Computed values

Calculations on a Schottky pair in MgO (rock-salt) with DFT-HSE06 (remark: not checked against measurements) yield a formation energy for well-separated, fully charged defects of 6.71 eV.